DFT results

PBEsol on r²SCAN+rVV10 geometries predicts that a free-standing (-201) film of 6 cation layers cut from β (C2/m) Ga2O3 (indexed on a 12.2 × 3.0 × 5.8 Å cell, 2×1 cell, with 4 H2O taken up on each face per 45 Å² cell) (remark: not checked against measurements) has an energy relative to the bulk β (C2/m) phase and free H2O at 0 K of -175.1 meV per cation.